First-principles data

Compound & Space group & System & Functional & min. optical phonon freq. at Γ (imag. as negative) [cm^-1] \\
\hline
As1 Li2 Na1 & No. 225 & - & GGA-PBEsol & 164.1 \\
Ca1 Hf2 O6 Pb1 & No. 38 & - & MACE-MPA-0 (machine-learned potential) & -30.40 \\
ordered In$_{0.5}$Ga$_{0.5}$S & - & sheet & r²SCAN & 57.22 \\
Hg1 N2 Ti2 & No. 99 & - & MACE-MPA-0 (machine-learned potential) & -29.17 \\